First-principles data

With r²SCAN+rVV10, we obtain for the band of the skeletal bend at Si bonded to C and three O (mixed with the skeletal bend at C bonded to two C and Si; skeletal bend at CH bonded to two C; one mode per cell) at the reacting site after the step O-H* + SiPh(OMe)3 → O-SiPh(OMe)2* + MeOH on low-cristobalite SiO₂(101) (single-silanol coverage: 4.9 nm⁻²) (A_cell = 1.6 nm²) (remark: the product may have lower forms) a portion of the band attributable to the stated motion of 31 %.